{"compound": "α-cristobalite SiO2(101) with 4.9 single silanols per nm²", "system": "reaction O-AlMeCl* + H2O → O-AlMe(OH)* + HCl (co-reactant's ligand exchange; following O-H* + AlMe2Cl → O-AlMeCl* + CH4; the grafted Al is bonded to one O and one OH of the surface), 1.63 nm² cell", "method": "rev-vdW-DF2//r2SCAN+rVV10", "remark": "not checked against measurements", "final-state energy with the by-product desorbed, referenced to the isolated reactants [eV]": 0.13, "ΔE_rxn from separated reactants to products still adsorbed on the surface [eV]": -0.14, "ΔE_des (gaseous product) [eV]": 0.27}
{"compound": "cleavage of adsorbed SiH3N(CH3)2 to adsorbed N(CH3)2 plus adsorbed SiH3 on Si-terminated MnP-type RhSi(011) (b < a < c) precovered to 12.6 Si per nm²", "system": "1.58 nm² cell", "method": "optB88-vdW//rev-vdW-DF2", "remark": "not checked against measurements; the search may have missed a lower arrangement of the layer", "reaction energy E_rxn, non-interacting separate adsorbates [eV]": -0.54}